Computed values

Within r2SCAN on r2SCAN+rVV10 geometries, a C atom (bonded to O and Ru, and to 3 W of the surface; one of 3 alike) of intact adsorbed tricarbonyl(2,3-dimethylbutadiene)ruthenium on adsorbate-free W (110) facet (coverage 0.88 × 10¹⁴ cm⁻²) (remark: at best metastable, as a reacted form is lower) is found to have a ground-state QTAIM charge of C of -0.21 e, a C Bader charge (core-hole state, incl. hole charge) of -0.72 e, a change in adsorbate Bader electron population from the ground state to the core-hole state (overestimates electron transfer) of 1.02 and a range of initial-state C 1s core-level shifts among like atoms (max − min) of 0.09 eV.
The reaction O-H* + Ru(EtCp)(NC4H4) → O-Ru(EtCp)* + pyrrole (Ru(EtCp)(NC4H4) = (ethylcyclopentadienyl)(pyrrolyl)ruthenium) on a-SiO$_{2}$ with a surface OH coverage of 4.1 per nm² (cell footprint 1.45 nm²) was studied in HSE06-D3(BJ)//r2SCAN+rVV10 (remark: not checked against measurements; one patch of a glass that a learned potential made; the slab has a lower form), where its ΔE$_{rxn}$ (separated reactants → adsorbed products) equals -0.64 eV, its reaction energy including product desorption, relative to the separated reactants equals 0.67 eV, its ΔE, separated reactants → separated products, annealed surface equals 0.48 eV and its reaction energy for desorption of the gaseous product equals 1.31 eV.
Within ωB97M-V/C-PCM//B3LYP-D4, aqueous-phase scission of the silicon–tin bond in Si(OH)$_{3}$-SnH$_{3}$ (a molecular model for SiGeSn) by the OH⁻ ion (with 3 extra explicit water molecules and 1 M etchant, via an associative route) (remark: this method missed its lab check; the change with temperature is unreliable) is found to have a log10 of the Eyring rate constant per bond (s⁻¹) at 80 °C and 1 M etchant of 5.3.
Within harmonic transition-state theory on RPBE//rev-vdW-DF2, the elementary step SiH$_{3}$OC(CH$_{3}$)(CHC(CH$_{3}$)(O))* → SiH$_{2}$OC(CH$_{3}$)(CHC(CH$_{3}$)(O))* + H* over the Co/Si-terminated CoSi(100) slab (remark: it probably has a faster way to split) is found to have a log10 of the site-normalized backward rate constant in s⁻¹ at unit coverages, 300 °C of 9.5 and a log10 of the reactive uptake coefficient per gas-surface collision at T = 300 °C of 0.0.